DFT results

LuNi, thin (010)-oriented layer, ca. 8 Å thick, outermost lutetium exchanged for scandium / DFT (PBEsol) / mean distance to the nearest neighbour 2.494 Å / height between the outermost atoms 5.700 Å / distance from a replaced site to the nearest atom of the rest of the film 2.568 Å
CaMg2Cu4, thin (100)-oriented layer, roughly 8 angstroms thick, using the ordered phase's crystallographic axes, outermost copper atoms replaced by nickel / DFT (PBEsol) / mean distance to the nearest neighbour 2.512 Å / height between the outermost atoms 6.785 Å / distance from a replaced site to the nearest atom of the rest of the film 2.357 Å